Computed values

## HfSe<sub>3</sub> (001)/Sr<sub>3</sub>BiN (110)
r²SCAN+rVV10 results
work per unit area to separate the interface into two free surfaces: 0.882 J m⁻²
minimum distance across the interface d<sub>min</sub>: 3.17 Å
interface dipole (ID): 2.84 eV

## ZrHf<sub>3</sub>MgCa<sub>3</sub>O<sub>12</sub> in P4<sub>1</sub>
r2SCAN results
density: 6.41 g cm⁻³
decomposition energy (negative if stable): 39 meV atom⁻¹
E<sub>coh</sub>: 6.90 eV/atom

## Pd<sub>3</sub>Sn (110)/BAs (110) stack
r²SCAN+rVV10 with HSE06 band edges results
remark: this method failed a lab check: a barrier's change between two metals on one substrate
E<sub>c</sub> − E<sub>F</sub> at the interface: 1.44 eV
E<sub>F</sub> − E<sub>v</sub> at the interface: 0.315 eV

## CaF<sub>2</sub> (110)/MgSiN<sub>2</sub> (010)
r²SCAN+rVV10 results
work per unit area to separate the interface into two free surfaces: 0.918 J m⁻²
minimum distance across the interface d<sub>min</sub>: 1.73 Å
interface dipole (ID): -1.22 eV

## KLaS<sub>2</sub> (10-14) on a TiO<sub>2</sub> (100) (P4<sub>2</sub>/mnm) substrate
r²SCAN+rVV10 with HSE06 band edges results
hole barrier from KLaS<sub>2</sub> into TiO<sub>2</sub>: 1.47 eV
electron barrier from TiO<sub>2</sub> into KLaS<sub>2</sub>: 1.54 eV

## MoTe<sub>2</sub>/MoS<sub>2</sub> heterobilayer
r²SCAN+rVV10 results
interlayer binding energy per unit area: 17.5 meV/Å²
interlayer distance d: 3.63 Å
interfacial dipole shift: -0.109 eV

## HfGeO<sub>4</sub> (001)/hexagonal CdS (11-20)
r²SCAN+rVV10 results
work per unit area to separate the interface into two free surfaces: 0.603 J m⁻²
minimum distance across the interface d<sub>min</sub>: 2.30 Å
interface dipole (ID): 0.249 eV

## Bi<sub>2</sub>Te<sub>3</sub> monolayer contacted by VS<sub>2</sub>
r²SCAN+rVV10 results
energy per unit area to separate the interface into unrelaxed slabs: 0.285 J m⁻²
monolayer–substrate separation: 3.33 Å
contact work function: 5.64 eV
ΔE<sub>vac</sub> on adding the sheet: -0.386 eV

## NaI (100)/ScAuSn (110), fit 3
r²SCAN+rVV10 results
work per unit area to separate the interface into two free surfaces: 0.448 J m⁻²
minimum distance across the interface d<sub>min</sub>: 2.97 Å
interface dipole (ID): -0.804 eV

## Pt<sub>3</sub>Te<sub>4</sub> (0001)/LiH (100)
r²SCAN+rVV10 results
minimum distance across the interface d<sub>min</sub>: 3.02 Å
interface dipole (ID): 0.354 eV

## P63/mmc Ti(0001) on F-43m ZnSe(111)B, fit 4
r²SCAN+rVV10 results
remark: this method failed a lab check: work of separation
work per unit area to separate the interface into two free surfaces: 3.03 J m⁻²

## Li<sub>3</sub>P (0001) on an Y<sub>3</sub>TaO<sub>7</sub> (110) substrate
r²SCAN+rVV10 with HSE06 band edges results
hole barrier from Li<sub>3</sub>P into Y<sub>3</sub>TaO<sub>7</sub>: 2.85 eV
electron barrier from Y<sub>3</sub>TaO<sub>7</sub> into Li<sub>3</sub>P: -0.932 eV

## ZrSSe/PtS<sub>2</sub> heterobilayer
HSE06 with r²SCAN's spin-orbit shift results
calculated band gap E<sub>g</sub> of PtS<sub>2</sub>: 2.62 eV
calculated band gap E<sub>g</sub> of ZrSSe: 1.38 eV

## K<sub>2</sub>SiF<sub>6</sub> (110) on a MoO<sub>3</sub> (100) substrate
r²SCAN+rVV10 with HSE06 band edges results
hole barrier from K<sub>2</sub>SiF<sub>6</sub> into MoO<sub>3</sub>: -0.717 eV
electron barrier from MoO<sub>3</sub> into K<sub>2</sub>SiF<sub>6</sub>: 6.28 eV

## Fd-3m ZnGa2O4(110) on F-43m SiC(110)
r²SCAN+rVV10 with HSE06 band edges results
hole barrier from ZnGa<sub>2</sub>O<sub>4</sub> into SiC: -1.67 eV
electron barrier from SiC into ZnGa<sub>2</sub>O<sub>4</sub>: 0.529 eV

## AlN (10-10)/zinc-blende BN (111)A, fit 4
r²SCAN+rVV10 results
work per unit area to separate the interface into two free surfaces: 2.26 J m⁻²
minimum distance across the interface d<sub>min</sub>: 1.55 Å
interface dipole (ID): 0.892 eV